First-principles data

* Hf2VS6 [R-3], +3% biaxial strain in the (0001) plane, other dimensions held: HSE06+D3(BJ) largest on-site spin moment 1.118 μB